Computed values

Crystal  System  Functional  Remark  Difference in gas-referenced transition-state energy between the covered and clean surfaces (covered − clean) [eV]
O2* → 2 O* on hfac-precovered Ir(111) (1.9 hfac nm⁻²)  1.61 nm² cell, hfac: hexafluoroacetylacetonate  r2SCAN+rVV10//rev-vdW-DF2  the same calculation in rev-vdW-DF2 missed its lab check on clean surfaces' barriers; the clean surface's cell may differ in width  0.04
Rh(acac)(CO)2* → Rh(CO)2* + acac* on Rh(211) with 7.9 NH nm⁻² preadsorbed  1.78 nm² cell, acac: acetylacetonate  r2SCAN+rVV10//rev-vdW-DF2  the same calculation in rev-vdW-DF2 missed its lab check on clean surfaces' barriers; DFT didn't follow the whole path; the slab's lower magnetic state isn't used; it binds differently on the clean surface  3.48
the reaction MoHCp(CO)3* → MoH(cyclo[CCHCHCHCH])(CO)3* + H* on Mo(110) precovered with 9.1 CO per nm²  1.75 nm² cell  RPBE//rev-vdW-DF2  the barrier may be too high, as the path starts above the reactants' lowest state; a lower path, on which other bonds change too, may exist; it binds differently on the clean surface  3.47
reaction HI* → H* + I* on Ru(0001) precovered with 1.3 dmbd per nm²  1.59 nm² cell, dmbd: 2,3-dimethylbutadiene  r2SCAN+rVV10//rev-vdW-DF2  the same calculation in rev-vdW-DF2 missed its lab check on clean surfaces' barriers; the clean surface's value is doubtful; the clean surface's cell may differ in width  0.24